First-principles data

Crystal & Space group & System & Functional & Remark & Result \\
\hline
orthorhombic Y$_{2}$RhNiAl & Imm2, orthorhombic & - & r2SCAN meta-GGA & - & energy of formation -0.74 eV/atom \\
Au3Ag2Sn2 & C2/m & - & TASK & - & density of states within about 0.2 eV of the Fermi level 0.298 states/eV per atom \\
orthorhombic LiCNS & Pnma, orthorhombic & neutral C on the S site, 32-atom cell & mBEEF & - & calculated widest gap near the Fermi level 2.128 eV; calculated gap between filled and empty levels 1.694 eV \\
hexagonal YNi$_{3}$Si$_{2}$ & P6$_{3}$/mmc, hexagonal & neutral missing Si atom, 36-atom cell & r2SCAN meta-GGA & - & mean outward shift of the defect site's first shell of neighbours -0.089 Å; largest shift of a host atom 0.447 Å \\
cubic AcSCl & F$\bar{4}$3m, cubic & - & r²SCAN+rVV10 & - & volume 28.9 Å³/atom \\
orthorhombic CuInAl & Ima2, orthorhombic & Zn on the Al site, 25% Zn & r2SCAN meta-GGA & - & lattice constant a 5.193 Å; lattice constant b 6.504 Å; lattice constant c 6.032 Å; mean distance from the doped site to its 7 nearest neighbours 2.774 Å; change in volume per atom -0.135 % \\
orthorhombic VMoPtNi & Pmmm, orthorhombic & Fe on the vanadium site, 1 in 8 & r2SCAN meta-GGA & - & substitution energy 0.86 eV \\
(010) orthorhombic ScInN$_{2}$ surface & Pmc2$_{1}$, orthorhombic & 12.2 Å film & PET-OMAD-S (machine-learned potential) & - & surface energy 1.36 J/m2 \\
monoclinic K$_{2}$AuIBr$_{4}$ & C2/m, monoclinic & - & r2SCAN meta-GGA & doubtful & hole mass (harmonic mean over directions) 0.227 m_e \\
monoclinic InAl$_{5}$N$_{3}$As$_{3}$ & Cm, monoclinic & neutral missing N atom (next to 4 Al), 36-atom cell, from the pure elements & r2SCAN meta-GGA & - & defect formation energy 2.75 eV \\
trigonal In$_{2}$PSb & P$\bar{3}$m1, trigonal & - & TM & - & density of states within about 0.4 eV of the Fermi level 0.412 states/eV per atom \\
monoclinic ZrPt$_{4}$S$_{5}$Se$_{5}$ & Cm, monoclinic & - & rMS-RPBEl & - & calculated widest gap near the Fermi level 0.601 eV; calculated gap between filled and empty levels 0.601 eV \\
(110) cubic Ta$_{2}$NbRu surface & Fm$\bar{3}$m, cubic & 6.8 Å film & HSE06 hybrid DFT & - & calculated band gap 0.00 eV \\
trigonal CdGeTeO$_{6}$ & P312, trigonal & N on the O site, 1 in 18 & DFT (PBEsol) & - & net spin moment of the cell 1 μB; largest spin moment on one atom 0.677 μB \\
(010) monoclinic La$_{2}$WMoC$_{3}$ surface & Cm, monoclinic & 6.8 Å film & rev-vdW-DF2 & - & work function 3.15 eV \\
SrTa2O6 & - & (010) film, about 8 Å thick (on the ordered crystal's own axes) & sX-LDA & - & ionization energy 7.81 eV \\
(100) orthorhombic Sc$_{2}$SbSe surface & Pnma, orthorhombic & 13.5 Å film & r2SCAN meta-GGA & - & work function 4.19 eV \\
cubic Hg$_{2}$Zn$_{2}$OF$_{6}$ & Fd$\bar{3}$m, cubic & neutral Hg on the Zn site, 44-atom cell & r2SCAN meta-GGA & - & calculated widest gap near the Fermi level 1.161 eV; calculated gap between filled and empty levels 1.161 eV \\
Sc4Pt2AgCu & R-3m & neutral Cu-on-Ag antisite, 32-atom cell & r2SCAN meta-GGA & - & density of states within about 0.4 eV of the Fermi level 0.621 states/eV per atom \\
tetragonal NaZnAsO$_{4}$ (sodium zinc arsenate) & I$\bar{4}$, tetragonal & (100) face, 5.1 Å film & r2SCAN meta-GGA & - & calculated smallest direct gap 3.842 eV \\
monoclinic Mn$_{2}$Ni$_{4}$Zn$_{3}$ & C2/m, monoclinic & - & HSE06 hybrid DFT & - & density of states within about 0.2 eV of the Fermi level 0.304 states/eV per atom; spin polarisation near the Fermi level -25.31 %; largest spin moment on one atom 3.982 μB \\
(100) tetragonal TiNbSb surface & I4mm, tetragonal & 8.8 Å film & vdW-DF3-opt2 & - & density of states within about 0.2 eV of the Fermi level 0.984 states/eV per atom \\
rhombohedral SrMg$_{2}$Rh & R3m, rhombohedral & - & DFT (PBEsol) & without LO-TO splitting & top optical phonon 319 cm-1 \\
Sc3Te4 & C2/m & (001) surface, 12.6 Å film & EV93 & - & density of states within about 0.2 eV of the Fermi level 0.536 states/eV per atom \\